First-principles data

an SnS-type monolayer of SnSe (at -2% biaxial strain, in a form that is relaxed from a start with the two planes slid opposite ways, and the metals close together between the chalcogens, on the polar form's lattice) was studied in LDA (remark: not checked against measurements; the gap closes, so it's sensitive to the k-mesh; it has no polar well), where its E$_{tot}$ w.r.t. the polar form equals 317.38 meV per 4-atom cell.
Within PBEsol ΔSCF on r²SCAN+rVV10 geometries, a Cl atom (in Cl3H3N2W; bonded to W; one of 3 alike) of the adsorbed product of the step N-WCl4* + N2H4 → N-WCl3(NHNH2)* + HCl (earlier: WCl5 binds at N-H and loses Cl as HCl) on Si$_3$N$_4$(0001) (β phase, NH$_2$: 6.0 nm⁻², NH: 6.0 nm⁻²) (coverage 0.67 × 10¹⁴ cm⁻²) (remark: its lab check passed, but had no case like this; the product may have lower forms) is found to have a Cl 2p3/2 core ionization energy (relative to the vacuum level of the surface with no adsorbate, calibrated using one experimental peak) of 202.22 eV.
Within HSE06 (partly with r²SCAN force constants) + T-matrix and Boltzmann transport, P replacing O (P$_\text{O}$) in alpha-Ga$_2$O$_3$ in #167 (charge state +5, off-site P (interstitial–vacancy-like), free-carrier scattering neglected, defect concentration 1×10²⁰ cm⁻³) (remark: the same calculation in r2SCAN missed its lab check on dopants that give free carriers; the defect's scattering is probably a little low) is found to have an average inverse relaxation time for phonon-defect scattering at 1.5 THz of 30 ns⁻¹, an average inverse relaxation time for phonon-defect scattering at 2 THz of 130 ns⁻¹, an average inverse relaxation time for phonon-defect scattering at 3 THz of 390 ns⁻¹, an average inverse relaxation time for phonon-defect scattering at 4 THz of 260 ns⁻¹, an average inverse relaxation time for phonon-defect scattering at 6 THz of 260 ns⁻¹ and an average inverse relaxation time for phonon-defect scattering at 8 THz of 280 ns⁻¹.
Within RPBE ΔSCF on r²SCAN+rVV10 geometries, a Br atom (in Br3Ti; bonded to Ti, and to 3 Ru of the surface) of reacted TiBr4 (split into Br3Ti (on O and Ru) and Br (on Ru)) on Ru(0001), with a quarter layer of O in hcp hollows (2×2) (coverage 0.99 per nm²) (remark: its lab check passed, but had no case like this; other products may be lower) is found to have an E$_B$(Br 3d5/2) (E$_F$ = 0, calibrated to one experimental line) of 69.49 eV.
Within HSE06 on r²SCAN geometries, Mg on Si's site at the threading edge (a-type) dislocation in SiC in #186 (4H form, slip vector 1/3⟨11-20⟩ on (1$\bar{1}$00), line sense along [0001], best core structure found by energy, defect repeat distance along the line 10.1 Å) (remark: the same calculation in r2SCAN missed its lab check in Si; may not be converged with the cell's size; a better reconstructed core would probably bind less) is found to have a segregation energy from the bulk (charge state -2) to the dislocation core (charge state 0), Fermi level at mid-gap, sign chosen so that positive means attraction of 3.50 eV, a defect–dislocation interaction energy at defect charge q = +1, with attraction counted as positive of 5.54 eV, a defect–dislocation interaction energy at defect charge q = 0, with attraction counted as positive of 4.82 eV, a defect–dislocation interaction energy at defect charge q = -1, with attraction counted as positive of 3.56 eV and a defect–dislocation interaction energy at defect charge q = -2, with attraction counted as positive of 2.98 eV.
An H atom (neighbours In at 1.77 Å (which has 5 O), Zn at 1.85 Å (4 O); nearest O at 2.27 and 2.48 Å) at interstitial H (charge -1; as H on metal; nearest metals In at 1.8 Å, Zn at 1.9 Å, In at 2.8 Å, Zn at 2.9 Å and In at 2.9 Å) in amorphous In-Zn oxide (In:Zn = 5:1) was studied in HSE06 on r²SCAN geometries (remark: such values missed their lab check, which had only other elements; a learned potential made the glass; usually not the lowest form at this charge), where its ²H quadrupole coupling constant C_Q equals 0.075 MHz and its EFG asymmetry parameter η equals 0.02.
the reaction SiH$_3$Cl* → SiH$_3$* + Cl* on Ni-terminated δ-Ni$_2$Si(100) (axes b < a < c) precovered with 2.9 CH$_2$CHCH$_2$ per nm² (surface cell area 1.05 nm²) was studied in harmonic transition-state theory on optB88-vdW//rev-vdW-DF2 (remark: the same calculation in rev-vdW-DF2 missed its lab check on clean surfaces' barriers; the layer rearranges into a higher form than its reference, and a lower one may exist; the barrier may be too high, as the path starts above the reactants' lowest state; the barrier may be too low, as DFT didn't follow the whole path), where its log10 of the forward rate constant in s⁻¹ at 200 °C equals 2.5, its log10 of the forward rate constant in s⁻¹ at 300 °C equals 4.2, its log10 of the forward rate constant in s⁻¹ at 400 °C equals 5.4 and its lg(k$_{rev}$/s⁻¹) at 300 °C, site-normalised, unit coverages equals 2.2.
Within harmonic transition-state theory on rev-vdW-DF2, Mo(C$_6$H$_6$)(CO)$_3$* dissociation into Mo(C$_6$H$_6$)(CO)$_2$* and CO* on Mo(110) with 1.7 preadsorbed C$_6$H$_6$ per nm² (surface cell area 1.75 nm²) (remark: this method missed its lab check on clean surfaces' barriers; the barrier may be too high, as the path starts above the reactants' lowest state; may be too fast, as any rise to the separated fragments isn't counted) is found to have a log10 of the forward rate constant in s⁻¹ at 200 °C of 5.5, a log10 of the forward rate constant in s⁻¹ at 300 °C of 6.8, a log10 of the forward rate constant in s⁻¹ at 400 °C of 7.7 and a log10 of the probability of reaction per impinging gas molecule at 300 °C, provided the layer does not block it of 0.0.
an As dangling bond (backed by three Ga) with added OH near the interface of HfO2 on GaAs(110) (in GaAs, 1.1 Å from interface 2 (lower (110) face of GaAs, against HfO$_2$)) was studied in HSE06 (remark: one site in one model; the passivant doesn't stay bonded at the defect; the defect moves or rebonds away from this site; its depth differs with its charge), where its net spin magnetic moment in charge state -2 equals 0.00 Bohr magnetons.
An In atom (bonded to 4 O at 2.03 to 2.12 Å; 4.8 Å from the defect's centre; 5.6 Å into the amorphous InGaZnO4 from the other interface) at an O vacancy with added 2 H (charge +4; 5.5 Å into the amorphous InGaZnO4 from the interface) in a stack of a-HfO$_2$ on a-InGaZnO$_4$ was studied in HSE06 ΔSCF (remark: atoms' shifts narrowly missed their lab check; one small model of the interface; includes a wider rearrangement of the stack; atoms move off their sites; the passivant doesn't stay bonded at the defect), where its In 3d binding energy shift relative to the average inside the defect-free amorphous InGaZnO$_4$ equals 1.07 eV.
An ordered monolayer of the alcohol C4H10O (R-OH → RO* + H*, R = butyl, H* on a surface anion) on bare (1$\bar{1}$02) surface of α-Al$_2$O$_3$ was studied in rev-vdW-DF2 (remark: this kind of calculation missed its lab check; at one density or more, protons moved, so the layer isn't quite the equation's product), where its molecular surface concentration (2.74 or 4.11, whichever has the lower energy per molecule) equals 2.74 molecules/nm².
Within rev-vdW-DF2, SiHI$_2$ on Co/Si-terminated CoSi(100) with 5.1 preadsorbed I atoms/nm² (surface cell area 1.17 nm²) (remark: this method missed its lab check on clean surfaces; the layer rearranges into a higher form than its reference, and a lower one may exist; the search may have missed a lower arrangement of the layer) is found to have a formation energy referenced to gas-phase HI, SiH$_4$ and H$_2$ of -1.44 eV and a weakening of adsorption relative to the clean surface (positive if weaker) of 2.41 eV.
Within HSE06 on r²SCAN geometries, Mo diffusion by exchange with a vacancy in Ta$_2$AlC in #194 (replacing aluminum, with an aluminum-site vacancy as its partner) (remark: not checked against measurements; a hybrid on so coarse a k-mesh is unreliable in a metal; activation energies built on it missed their lab check) is found to have a migration barrier within the (001) plane of 1.46 eV and a highest saddle-point energy for solute jumps, relative to the most stable solute–vacancy pair of 1.46 eV.
the ring-opening step cyclo[C(O)CCHCHCCCH$_2$CH$_2$]* -> CHCHCC(O)CH$_2$CH$_2$CC* on the Ir(100) surface was studied in optB88-vdW//rev-vdW-DF2 (remark: the same calculation in rev-vdW-DF2 missed its lab check), where its energy barrier for the surface reaction from the adsorbed initial state equals 0.86 eV.
Within r2SCAN, the Li-B pair (Li$_\text{Ga}$–B$_\text{Ga}$) in alpha-GaN (q = -1, point group C1) is found to have a ⟨d(B–N)⟩ over 4 N neighbors of the defect B of 1.644 Å, a ⟨d(Li–N)⟩ over 3 N neighbors of the defect Li of 1.965 Å and a total spin moment m$_{spin}$ of 1 Bohr magnetons.
Within r²SCAN with HSE06 band edges, Pd replacing Ba (Pd$_\text{Ba}$) in rhombohedral BaTiO$_3$ (using elemental reference phases for the atomic chemical potentials) (remark: not checked against measurements) is found to have a defect formation energy E^f for a mid-gap Fermi level of 7.65 eV and a lowest-formation-energy charge state at midgap of 0.00 e.
Within binary-encounter-Bethe (BEB) theory on G0W0 levels//ωB97X-D3(BJ), gaseous TiCl4 (name: titanium tetrachloride) (remark: not checked against measurements) is found to have a Maxwellian electron-impact ionization rate coefficient at T$_e$ = 2 eV of 2.3e-16 m³/s, a Maxwellian electron-impact ionization rate coefficient at T$_e$ = 3 eV of 2.6e-15 m³/s, a Maxwellian electron-impact ionization rate coefficient at T$_e$ = 5 eV of 2e-14 m³/s and a Maxwellian electron-impact ionization rate coefficient at T$_e$ = 10 eV of 1.1e-13 m³/s.
Within DD-RSH-CAM, Ge replacing Mg (Ge$_\text{Mg}$) in ordered Mg$_{0.125}$Zn$_{0.875}$Se in #216 (alloy with an ordered atomic arrangement) is found to have a charge-state transition level (+2/+1) referenced to the VBM of 1.68 eV, a charge-state transition level (+2/+1) under the CBM of 1.52 eV, a charge-state transition level (+1/0) referenced to the VBM of 1.92 eV and a charge-state transition level (+1/0) under the CBM of 1.28 eV.
A surface N atom (bonded to 2 H and Si, and to In of the adsorbate; 0.1 Å below the adsorbate-free surface's top heavy atom) beside the adsorbed product of the step N-H* + InMe3 → N-InMe2* + CH4 on Si(100)(2×1) with 0.5 ML NH$_2$ and 0.5 ML H paired on each dimer, with NH$_2$ confined to one side of the row (coverage 0.85 × 10¹⁴ cm⁻²) was studied in r²SCAN ΔSCF on r²SCAN+rVV10 geometries (remark: its lab check passed, but had no case like this; the product may have lower forms), where its N 1s core ionization energy (relative to the vacuum level of the surface with no adsorbate, calibrated using one experimental peak) equals 403.31 eV.
Within B3LYP-D4/C-PCM, TS2 (aqueous Si–Ge cleavage by OH⁻, SiH$_2$(GeH$_3$)-GeH$_3$ cluster model of SiGe) (6 further explicit waters, etchant at 1 mol/L, associative path; at this point: Si-Ge breaks) is found to have a r(Si–Ge_leaving) of 2.535 Å and an abs(ν$_{imag}$) of 65 cm⁻¹.
Ir diffusion by exchange with a vacancy in Ti$_2$CN in #141 (alloy with ordered site occupancy, diffusing atom at a Ti lattice site, forming a pair with a missing Ti atom) was studied in r2SCAN (remark: not checked against measurements), where its solute–vacancy binding energy (positive = attractive) equals 0.37 eV.
the aqueous cleavage of the In-O bond of InCl2(H2O)-OIn(OH)2(H2O) (a cluster model of In2O3) by H2O2 (keeping its O-O bond) (3 further explicit waters, etchant at 1 mol/L, an alternative to the lowest path found, a path on which the metal first binds the new group) was studied in PBE0-D3(BJ)/SMD//B3LYP-D4 (remark: this method missed its lab check; the metal has fewer neighbors than in many solids, so may react far more easily than its film; the metal may hold too few waters; ωB97M-V's barriers on metals are below measured ones; forms with a further bridge, which can be much lower, were left out), where its Gibbs free energy barrier at 25 °C (largest rise from the reactants or any preceding minimum) equals 35.6 kJ mol⁻¹.
Rh(CH$_2$CHCH$_2$)$_3$ on CO-precovered Rh(211) (7.3 CO/nm²) (surface cell area 1.78 nm²) was studied in rev-vdW-DF2 (remark: this method missed its lab check on clean surfaces; an adsorbed state may be short-lived; it may split as it lands; it binds differently on the clean surface), where its weakening of adsorption relative to the clean surface (positive if weaker) equals 1.77 eV.
H interstitial in 1:1:2 (In:Ga:Zn) amorphous In-Ga-Zn oxide (number of atoms: 162, sample index: 6, Fermi level: CBM, reference: ½H$_2$) was studied in DD-PBE0 (remark: a learned potential made the glass; the activation energy is too high, to judge by measurements), where its formation plus migration energy for long-range diffusion, from the lowest-energy site, charge state +1 equals 0.59 eV.